Computed values

BF3 on Si(111) whose top Si atoms each carry one Cl (associative (non-dissociative) adsorption at 0.87 nm⁻²) was studied in r²SCAN+rVV10, where its shortest nonbonded distance from adsorbate B to surface Cl equals 3.50 Å and its largest change in B-F bond length on adsorption equals 0.001 Å.